First-principles data

Mg4LaCu (P-62m), calcium on the magnesium site (next to 2 Cu, 2 La and 8 Mg), 1 in 24
functional: r2SCAN meta-GGA
substitution energy: 0.58 eV

YLu3Cu4C4 (I-42m)
functional: r2SCAN+SOC
volume: 15.0 Å³ per atom